DFT results

Crystal & Symmetry & Functional & Remark & Kinetic barrier to dissociation of surface-bound H₂ with the r2SCAN meta-GGA [eV] & r2SCAN activation energy for H₂ dissociation from the gas phase [eV] & r2SCAN final-state (FS) energy of H₂ split into neighbouring adsorbates [eV] & Energy of the H₂ dissociation transition state with the r2SCAN functional [eV] \\
\hline
(100)-oriented Lu₃CSb surface & Pm-3m, cubic & DFT (r2SCAN) & on the Lu2C side of (100), nearest to Lu & 0.32 & 0.09 & -1.48 & 0.09 \\